First-principles data

1. otherwise H-covered Si(001)-2×1, band of the rock of SiH3 bonded to Si (2 modes per cell) at the reacting site after the step Si2H6(g) → SiH3* + SiH3* (at the two atoms of one dimer (bare Si and bare Ge)), 2.4 nm² cell: PBEsol (remark: the product may have lower forms) harmonic freq. (intensity-weighted avg.) 489 cm-1